Computed values

DFT-r2SCAN predicts that rhombohedral La3Ca2Sb3O14 [R-3m, #166] has a phonon free energy Fph(50 K) of 63 meV/atom, a phonon free energy Fph(100 K) of 61 meV/atom, a phonon free energy Fph(200 K) of 52 meV/atom, a phonon free energy Fph(298 K) of 34 meV/atom, a phonon free energy Fph(600 K) of -55 meV/atom and a phonon free energy Fph(1000 K) of -230 meV/atom.
r2SCAN+rVV10 gives tetragonal Rb2TeBr6 a phonon free energy Fph(50 K) of 13 meV/atom, a phonon free energy Fph(100 K) of 2 meV/atom, a phonon free energy Fph(200 K) of -34 meV/atom, a phonon free energy Fph(298 K) of -83 meV/atom, a phonon free energy Fph(600 K) of -277 meV/atom and a phonon free energy Fph(1000 K) of -593 meV/atom.
DFT-r2SCAN gives tetragonal Cu2BiLaO2S2 [P4mm, #99] a phonon free energy Fph(50 K) of 36 meV/atom, a phonon free energy Fph(100 K) of 32 meV/atom, a phonon free energy Fph(200 K) of 12 meV/atom, a phonon free energy Fph(298 K) of -18 meV/atom, a phonon free energy Fph(600 K) of -151 meV/atom and a phonon free energy Fph(1000 K) of -385 meV/atom.
DFT-r2SCAN predicts that rhombohedral Ca2NAt [R-3m, #166] has a phonon free energy Fph(50 K) of 34 meV/atom, a phonon free energy Fph(100 K) of 30 meV/atom, a phonon free energy Fph(200 K) of 11 meV/atom, a phonon free energy Fph(298 K) of -19 meV/atom, a phonon free energy Fph(600 K) of -151 meV/atom and a phonon free energy Fph(1000 K) of -386 meV/atom.
DFT-r2SCAN predicts that orthorhombic AlCr3B4 [Pmmm, #47] has a phonon free energy Fph(50 K) of 88 meV/atom, a phonon free energy Fph(100 K) of 88 meV/atom, a phonon free energy Fph(200 K) of 83 meV/atom, a phonon free energy Fph(298 K) of 73 meV/atom, a phonon free energy Fph(600 K) of 11 meV/atom and a phonon free energy Fph(1000 K) of -124 meV/atom.
DFT-r2SCAN gives orthorhombic GaNdO3 a phonon free energy Fph(50 K) of 61 meV/atom, a phonon free energy Fph(100 K) of 59 meV/atom, a phonon free energy Fph(200 K) of 50 meV/atom, a phonon free energy Fph(298 K) of 33 meV/atom, a phonon free energy Fph(600 K) of -57 meV/atom and a phonon free energy Fph(1000 K) of -233 meV/atom.
DFT-r2SCAN predicts that Sr2SnS3F2 [Pnma] has a phonon free energy Fph(50 K) of 36 meV/atom, a phonon free energy Fph(100 K) of 32 meV/atom, a phonon free energy Fph(200 K) of 15 meV/atom, a phonon free energy Fph(298 K) of -12 meV/atom, a phonon free energy Fph(600 K) of -139 meV/atom and a phonon free energy Fph(1000 K) of -365 meV/atom.
r2SCAN+rVV10 predicts that orthorhombic Cs2Se3 [Cmc21, #36] has a phonon free energy Fph(50 K) of 15 meV/atom, a phonon free energy Fph(100 K) of 5 meV/atom, a phonon free energy Fph(200 K) of -30 meV/atom, a phonon free energy Fph(298 K) of -77 meV/atom, a phonon free energy Fph(600 K) of -266 meV/atom and a phonon free energy Fph(1000 K) of -575 meV/atom.
DFT-r2SCAN predicts that orthorhombic AuNa2RbO2 [Pnnm, #58] has a phonon free energy Fph(50 K) of 38 meV/atom, a phonon free energy Fph(100 K) of 34 meV/atom, a phonon free energy Fph(200 K) of 14 meV/atom, a phonon free energy Fph(298 K) of -15 meV/atom, a phonon free energy Fph(600 K) of -147 meV/atom and a phonon free energy Fph(1000 K) of -380 meV/atom.
DFT-r2SCAN gives monoclinic AgScS2O8 [C2/m, #12] a phonon free energy Fph(50 K) of 88 meV/atom, a phonon free energy Fph(100 K) of 86 meV/atom, a phonon free energy Fph(200 K) of 74 meV/atom, a phonon free energy Fph(298 K) of 56 meV/atom, a phonon free energy Fph(600 K) of -31 meV/atom and a phonon free energy Fph(1000 K) of -198 meV/atom.
DFT-r2SCAN gives RhPS [P213] a phonon free energy Fph(50 K) of 57 meV/atom, a phonon free energy Fph(100 K) of 56 meV/atom, a phonon free energy Fph(200 K) of 48 meV/atom, a phonon free energy Fph(298 K) of 32 meV/atom, a phonon free energy Fph(600 K) of -56 meV/atom and a phonon free energy Fph(1000 K) of -229 meV/atom.
DFT-r2SCAN gives tetragonal PdK2H4 [I4/mmm, #139] a phonon free energy Fph(50 K) of 115 meV/atom, a phonon free energy Fph(100 K) of 112 meV/atom, a phonon free energy Fph(200 K) of 99 meV/atom, a phonon free energy Fph(298 K) of 79 meV/atom, a phonon free energy Fph(600 K) of -9 meV/atom and a phonon free energy Fph(1000 K) of -174 meV/atom.